[PBEsol+D3(BJ)] K3InF6 (I4/m, No. 87) (remark: doubtful): hole effective mass (harmonic mean over directions) = 3.875 m0
[HSE] CdZn4Se3Te2 (Cm, No. 8) (remark: doubtful): hole effective mass (harmonic mean over directions) = 0.487 m0
[r²SCAN+D3(BJ)] In3Ga3S2Te4 (Cm, No. 8): hole effective mass (harmonic mean over directions) = 0.664 m0
[HLE17] AgInSe2 (P42/m, No. 84), uniaxially strained by -1% along [100]: hole effective mass (harmonic mean over directions) = 1.607 m0
[HLE16] Pb3MgS4 (P4/mmm), +3% biaxial strain in the (001) plane: hole effective mass (harmonic mean over directions) = 0.259 m0
[GGA-PBEsol] SrYF5 (P4/mmm), on the lattice of SrLaF5 (remark: doubtful): hole effective mass (harmonic mean over directions) = 3.251 m0
[r²SCAN] Sn3TeSeS4, two-dimensional crystal (remark: doubtful): hole effective mass (harmonic mean over directions) = 0.585 m0
[vdW-DF-cx] CsCdCO3H (P-6m2, No. 187) (remark: doubtful): hole effective mass (harmonic mean over directions) = 3.810 m0
[r²SCAN] Sr2As2O2S3 (C2/m, No. 12): hole effective mass (harmonic mean over directions) = 0.383 m0
[r²SCAN] Ca2BiNbO6 (C2/m, No. 12), -3% uniaxial deformation along [010], cell otherwise fixed: hole effective mass (harmonic mean over directions) = 0.523 m0, ΔE vs. the undeformed cell = 9.545 meV per atom, axial stress under uniaxial loading (tensile positive) = -6.993 GPa
[GGA-PBEsol] Na4MgSi2Se6 (C2), -3% uniaxial strain along [100] (remark: doubtful): hole effective mass (harmonic mean over directions) = 1.186 m0
[DFT-LDA] NaClF6 (R-3, No. 148): hole effective mass (harmonic mean over directions) = 1.759 m0
[r²SCAN] InGa5Al2P2As6 (Fmm2, No. 42): hole effective mass (harmonic mean over directions) = 0.183 m0
[GGA-PBEsol] La2NiZrO6 (R-3, No. 148) (remark: not the ground state; doubtful): hole effective mass (harmonic mean over directions) = 1.003 m0
[r²SCAN] KMgBiI6 (P312), +0.5% biaxial strain in the (0001) plane (remark: doubtful): hole effective mass (harmonic mean over directions) = 2.240 m0
[r²SCAN] ordered Cd0.75Hg0.25S (Amm2, No. 38), +1.5% (010) biaxial strain: hole effective mass (harmonic mean over directions) = 0.407 m0, median energy of optical excitations = 5.457 eV, ΔE vs. the undeformed cell = 2.713 meV per atom, average in-plane stress (tensile positive) = 1.149 GPa